Calculations on the Ga_In defect (site 3 of 3) in ScIn3Al4N8 (space group P3m1, #156) (1/9 substitution) with DD-RSH-CAM yield a calculated largest spacing between adjacent energy levels near the Fermi level of 2.555 eV and a calculated energy gap between occupied and unoccupied states of 2.555 eV. With HSE, we obtain for the Se_I defect in ThPbI6 (space group P-31c, #163) (1/24 substitution) a calculated largest spacing between adjacent energy levels near the Fermi level of 1.523 eV, a calculated energy gap between occupied and unoccupied states of 1.304 eV, a total spin magnetic moment of the cell of 1 Bohr magnetons and a maximum spin magnetic moment on a single atom of 0.528 Bohr magnetons.